Calculated properties

[HSE12+SOC] AgBiSrSe3 (Cmcm, #63): volume = 26.5 Å³/atom